Simulation summary

HSEsol run on B2Fe2Gd(101) (#139), 13.4 Å thick layer finished: magnetic moment per atom = 2.24 μB per atom
optB88-vdW run on AgCNO (#11), Sb_O, site fraction 1/8 (remark: doubtful: differences from other cells or methods may come from unequal k-meshes, smearings or other settings) finished: maximum atom-resolved spin moment = 0.230 μ_B
PET-MAD-S 1.6 (machine-learned potential) run on Ag2CuAl (P4mm) (remark: doubtful: it relaxed to a cell whose proportions differ from the given one's by over 8%) finished: atomic volume = 15.1 A^3/atom
vdW-DF2 run on AsS2Y3(10-10) (#164), 3.4 Å thick layer (remark: doubtful: it includes the strain energy of another functional's geometry) finished: specific surface energy = 1.08 J m-2
BLYP run on barium metatantalate (BaTa2O6) (#162), (11-20) surface plane, 10.7 Å thick layer finished: calculated minimum direct band gap = 4.021 eV; vs experiment: bulk BaTa2O6 (tetragonal, P4/mbm): band gap = 3.8 eV
PBEsol run on GePt2 (#157), Ru_Pt (11-fold site), site fraction 1/18 finished: density of states within about 0.4 eV of the Fermi energy = 0.341 states/eV per atom
r²SCAN run on AlCu3Pt4 (#12) finished: atomic volume = 13.6 A^3/atom
DD-r²SCANH run on Cs2LiO4P (#36) finished: calculated max. energy gap near EF = 8.544 eV, calculated energy gap between occupied and unoccupied states = 8.544 eV
r²SCAN run on AsB7P4Sb2 (#8), neutral Va_B (site 5 of 7), supercell of 28 atoms finished: mean outward relaxation of the nearest neighbours around the defect = -0.030 Å, largest atomic shift in the host crystal = 0.181 Å
HSE06+D3(BJ) run on selenium monosulfide (SeS) (#19), N_S (site 2 of 2), site fraction 1/16 finished: substitutional energy = 2.74 eV
r²SCAN run on HgSTe4Zn4 (#82) finished: a = 9.558 Å, lattice parameter c = 6.048 Å, crystallographic density Dx = 6.038 g/cm3, mean nearest-neighbour distance = 2.526 Å, average nearest-neighbor distance around Zn (CN = 4) = 2.582 Å
PBEsol run on Mg2N3Ta, (100)-oriented slab, thickness ≈ 10 Å, indexed as {11-20} in the underlying hexagonal cell, Ca substituted for the outermost Mg finished: electron affinity = 1.10 eV
PBEsol run on TiNbCAs (P-6m2), (11-20) surface, 8.1 Å film finished: mean nearest-neighbour distance = 2.212 Å, film thickness (nucleus to nucleus) = 7.077 Å, shortest interatomic distance = 2.071 Å
r²SCAN+SOC run on NaZr2AsTe2 (R-3m), (11-20) surface, 7.9 Å film finished: work function = 4.14 eV
PBEsol run on HfO5Y2(001) (#63), 10.8 Å thick layer finished: electron affinity = 1.29 eV
PET-OMAD-S (machine-learned potential) run on Sr2Ag6In (P-3m1) finished: atomic volume = 22.3 A^3/atom